Simulation summary

Crystal & Space group & Case & Theory & Result \\
\hline
PbRu & P2₁3, #198 & - & r2SCAN & D_calc 13.59 g cm⁻³; E_compound − E_competing phases 490 meV atom⁻¹; atomization energy per atom 4.07 eV atom⁻¹ \\
Al₂CaAs₂ & R3̄m, #166 & - & r2SCAN & bulk modulus K 64 GPa \\
Ga3Nb12SbO36 & Cm & - & r2SCANh & calculated energy gap including spin-orbit interaction 3.03 eV; D_calc 5.20 g cm⁻³; E_compound − E_competing phases 92 meV atom⁻¹ \\
Sc2NiSi3 & Fmmm & - & r2SCAN & ΔH_f -0.77 eV atom⁻¹ \\
CrPb₃O₆ & Cmc2₁, #36 & - & r2SCAN & volume 17.3 Å³ per atom \\
scandium monocarbide (ScC) & Pnma, #62 & dilute P dopant & r2SCAN & E_sol(P_C) -0.89 eV; heat of solution of phosphorus on the carbon sublattice at the solubility limit 1.75 eV; volume change per P atom substituting for C 10.7 Å³ \\
AlLa₃CaS₇ & P6₃, #173 & - & a calculation of effective masses (r2SCAN on HSE06's structure, without spin-orbit coupling) & splitting between the spin-up and spin-down conduction band minima 0.00 eV; energy separation to the next conduction band at the CBM 0.22 eV; smallest separation ΔE_min to the next band for near-edge hole states 0.00 eV; smallest principal effective mass of holes 1.05 mₑ; hole effective mass in the heaviest direction 1.09 mₑ; absolute VBM offset between spin channels 0.00 eV \\
Al₄CdP₄Se (112̄0) & R3m, #160 & - & band alignment in G0W0 (on r2SCAN's bands) & E_vac − E_VBM (G0W0, lowest-energy surface) 6.60 eV; depth of the G0W0 conduction band minimum below the vacuum level at the most stable surface 3.94 eV \\